First-principles data

| formula | space group | functional | ΔH_mix relative to Pd₂Cd (C2/m) and Pd₂Ga (C2/m) [meV/atom] |
|---|---|---|---|
| Pd₄CdGa | P1 | PET-OMat-S (machine-learned potential) | 3.438 |